{"formula": "cupric oxide", "sg": "P4_2/mmc", "case": "(101) face, 7.6 Å film", "xc": "PBE+D3(BJ)", "work function φ [eV]": 5.4, "lab value": "CuO (tenorite, C2/c): work function 5.3 eV"}